Calculated properties

1. YCo2Ga2 (P4/nmm, #129): DFT (r2SCAN) ωp 3.39 eV, Fermi velocity vF (rms) 3.17 ×10⁵ m/s, bulk resistivity × electron mean free path 14.6 ×10⁻¹⁶ Ω m², ħω_p,min 2.51 eV, ωp,max 3.76 eV, ρ × λ (best axis) 12.0 ×10⁻¹⁶ Ω m²
2. ScWSi (Pnma, #62): DFT (r2SCAN) ωp 3.12 eV, Fermi velocity vF (rms) 3.92 ×10⁵ m/s, bulk resistivity × electron mean free path 20.5 ×10⁻¹⁶ Ω m², ħω_p,min 2.47 eV, ωp,max 3.64 eV, ρ × λ (best axis) 14.1 ×10⁻¹⁶ Ω m²
3. AgGe3Te4 (Imm2, #44): r2SCAN+rVV10 ωp 3.90 eV, Fermi velocity vF (rms) 6.39 ×10⁵ m/s, bulk resistivity × electron mean free path 21.5 ×10⁻¹⁶ Ω m², ħω_p,min 2.91 eV, ωp,max 4.83 eV, ρ × λ (best axis) 14.8 ×10⁻¹⁶ Ω m²
4. TaFeRhGa (F-43m, #216): DFT (r2SCAN) ωp 2.80 eV, Fermi velocity vF (rms) 3.76 ×10⁵ m/s, bulk resistivity × electron mean free path 24.3 ×10⁻¹⁶ Ω m²
5. Sc2Zn3Ga3 (Pmmm, #47): DFT (r2SCAN) ωp 5.58 eV, Fermi velocity vF (rms) 7.14 ×10⁵ m/s, bulk resistivity × electron mean free path 12.2 ×10⁻¹⁶ Ω m², ħω_p,min 5.42 eV, ωp,max 5.66 eV, ρ × λ (best axis) 11.5 ×10⁻¹⁶ Ω m²
6. Y2CuSi3 (P6/mmm, #191): DFT (r2SCAN) ωp 3.37 eV, Fermi velocity vF (rms) 5.14 ×10⁵ m/s, bulk resistivity × electron mean free path 23.1 ×10⁻¹⁶ Ω m², ħω_p,min 2.89 eV, ωp,max 3.59 eV, ρ × λ (best axis) 20.6 ×10⁻¹⁶ Ω m²
7. Hf6IrSn2 (P-62m): DFT (r2SCAN) ωp 4.13 eV, Fermi velocity vF (rms) 4.70 ×10⁵ m/s, bulk resistivity × electron mean free path 14.0 ×10⁻¹⁶ Ω m², ħω_p,min 1.93 eV, ωp,max 6.60 eV, ρ × λ (best axis) 5.63 ×10⁻¹⁶ Ω m²
8. Y5Cu3 (P4/mmm): DFT (r2SCAN) ωp 3.27 eV, Fermi velocity vF (rms) 3.27 ×10⁵ m/s, bulk resistivity × electron mean free path 17.1 ×10⁻¹⁶ Ω m², ħω_p,min 2.05 eV, ωp,max 3.73 eV, ρ × λ (best axis) 13.5 ×10⁻¹⁶ Ω m²